Simulation summary

Within HSE06, an O_i center in B1 magnesia (charge +1, spin 1/2, about C2h symmetry, nucleus: Mg with 6 O at 1.94 to 2.17 Å, 1.95 Å from the atom with the most spin, mean of 4 alike) is found to have an e²qQ/h for ²⁵Mg of -8.04 MHz, an asymmetry parameter of the electric-field-gradient (EFG) tensor of 0.14, a spin density integrated over the atom's Voronoi cell of -0.002 electrons, a s-orbital spin population in the atom's PAW sphere of -0.001 electrons and a p contribution to the site's PAW-sphere spin magnetisation of -0.001 electrons.